When ScInAl2N4 (I-4) (+1.2% uniaxial strain along [001]) is calculated with GGA-PBEsol, the average transverse strain is -0.460 %.
When Ruddlesden-Popper Sr2ZrO4 (I4/mmm) (-2.4% uniaxial strain along [001]) is calculated with GGA-PBEsol, the average transverse strain is 0.609 %.
When CsScMo<sub>2</sub>O<sub>8</sub> (P-3m1) (uniaxially strained by +1% along [1-100]) is calculated with GGA-PBE, the average transverse strain is -0.355 %.
We ran PBE+D3(BJ) on NbMoS<sub>4</sub> (P-6m2) (uniaxially strained by -1% along [11-20]) and found that its average transverse strain is 0.181 %.
When h-BN (uniaxially strained by +2% along [11-20]) is calculated with rev-vdW-DF2, the average transverse strain is -0.172 %.
When WMo3O8 (P-6m2) (+1% uniaxial strain along [1-100]) is calculated with rev-vdW-DF2, the average transverse strain is -0.267 %.
When YbMn<sub>2</sub>SbBi (P3m1) (uniaxially strained by -0.8% along [0001]) is calculated with GGA-PBEsol, the average transverse strain is 0.282 %.
We ran GGA-PBE on NbSiC2 (P63mc) (-2.4% uniaxial strain along [11-20]) and found that its average transverse strain is 0.572 %.
We ran GGA-PBEsol on ZnGeSi2N4 (I-4) (-2% uniaxial strain along [001]) and found that its average transverse strain is 0.764 %.
We ran GGA-PBEsol on CdSnSb2 (R3m) (-0.75% uniaxial strain along [1-100]) and found that its average transverse strain is 0.273 %.
When Mg2ZnO3 (P-3m1) (-1% uniaxial strain along [0001]) is calculated with GGA-PBE, the average transverse strain is 0.206 %.
When 27R-SiC (uniaxially strained by -1% along [1-100]) is calculated with GGA-PBEsol, the average transverse strain is 0.155 %.
When WMoS<sub>2</sub>Se<sub>2</sub> (P-6m2) (uniaxially strained by -0.5% along [1-100]) is calculated with r2SCAN+D3(BJ), the average transverse strain is 0.087 %.
We ran PBE+D3(BJ) on anti-litharge CuI (uniaxially strained by -2% along [110]) and found that its average transverse strain is 1.064 %.
When HfMoN<sub>2</sub> (P-6) (uniaxially strained by +3% along [0001]) is calculated with GGA-PBE, the average transverse strain is -0.575 %.
When NbWC (P3m1) (uniaxially strained by -0.5% along [11-20]) is calculated with GGA-PBEsol, the average transverse strain is 0.122 %.
We ran GGA-PBEsol on NbMo3C2N2 (P3m1) (-0.8% uniaxial strain along [11-20]) and found that its average transverse strain is 0.181 %.
When MgSnAs<sub>2</sub> (R3m) (uniaxially strained by +1.5% along [0001]) is calculated with GGA-PBE, the average transverse strain is -0.285 %.
We ran GGA-PBEsol on ordered Mg<sub>0.5</sub>Hg<sub>0.5</sub>Se (P3m1) (uniaxially strained by -1.5% along [1-100]) and found that its average transverse strain is 0.552 %.
When YScN2 (P4/mmm) (+1% uniaxial strain along [110]) is calculated with GGA-PBEsol, the average transverse strain is -0.196 %.
We ran GGA-PBEsol on C36 TiCo<sub>2</sub> (uniaxially strained by -2% along [0001]) and found that its average transverse strain is 0.566 %.
We ran PBE+D3(BJ) on ordered W<sub>0.75</sub>Mo<sub>0.25</sub>S<sub>2</sub> (P-6m2) (uniaxially strained by +1% along [1-100]) and found that its average transverse strain is -0.168 %.
We ran GGA-PBE on BaMnSb<sub>2</sub> (I4/mmm) (uniaxially strained by +1.5% along [110]) and found that its average transverse strain is -0.363 %.
We ran GGA-PBE on MgZnSe2 (R-3m) (-2% uniaxial strain along [0001]) and found that its average transverse strain is 0.488 %.
When ordered Cd<sub>0.5</sub>Hg<sub>0.5</sub>Te (P3m1) (uniaxially strained by +0.5% along [11-20]) is calculated with GGA-PBEsol, the average transverse strain is -0.180 %.
When Cs2HF (R-3m) (+1.2% uniaxial strain along [0001]) is calculated with GGA-PBE, the average transverse strain is -0.331 %.
When CdZn4S4Se (R3m) (-3.6% uniaxial strain along [11-20]) is calculated with GGA-PBEsol, the average transverse strain is 1.086 %.
We ran GGA-PBEsol on Sc<sub>2</sub>O<sub>3</sub> (P-3m1) (uniaxially strained by +3.6% along [11-20]) and found that its average transverse strain is -1.388 %.
When Ga4PbSi (R3m) (-2% uniaxial strain along [0001]) is calculated with GGA-PBEsol, the average transverse strain is 0.812 %.
When ordered In<sub>0.5</sub>Al<sub>0.5</sub>N (P3m1) (uniaxially strained by -1% along [0001]) is calculated with GGA-PBEsol, the average transverse strain is 0.268 %.
We ran r²SCAN on AgAu2Sn (Pmm2) (+3.6% uniaxial strain along [010]) and found that its average transverse strain is -1.554 %.
We ran GGA-PBEsol on GeSn<sub>5</sub> (P3m1) (uniaxially strained by -1.5% along [0001]) and found that its average transverse strain is 0.361 %.